{"compound": "IrSi", "space_group": "Pnma, no. 62", "system": "N bound to the Ir vacancy, N coordinated by 3 Si and 1 Ir, vacancy formation energy included, N from NH3 releasing H2, removed Ir referenced to elemental Ir", "method": "r²SCAN+rVV10 on rescaled r²SCAN geometries", "remark": "not checked against measurements", "dissolution energy neglecting zero-point vibrations [eV]": 2.82, "dissolution energy with r2SCAN zero-point correction [eV]": 2.42}
{"compound": "C2SiTi3", "space_group": "P63/mmc, no. 194", "system": "copper atom occupying a carbon lattice site", "method": "optB86b-vdW on r²SCAN geometries", "remark": "not checked against measurements", "solution energy of Cu relative to bulk Cu and diamond [eV]": 4.73}
{"compound": "an extra Zn atom in amorphous silicon oxycarbide with 9% C and no H", "system": "charge 0, mean over cells' lowest sites", "method": "DD-PBE0 on r²SCAN geometries", "remark": "not checked against measurements; the glass is a bond-switching model", "incorporation energy relative to an isolated Zn atom [eV]": -0.32}
{"compound": "AlNi", "space_group": "Pm-3m, no. 221", "system": "copper atom occupying an aluminum lattice site, chemical potentials bounded by the elemental phases or spontaneous vacancy formation, competing compounds not considered", "method": "RPBE on r²SCAN geometries", "remark": "not checked against measurements", "solution energy of Cu under Ni-rich conditions, relative to bulk Cu [eV]": -0.16, "solution energy of Cu under Al-rich conditions, relative to bulk Cu [eV]": 0.88}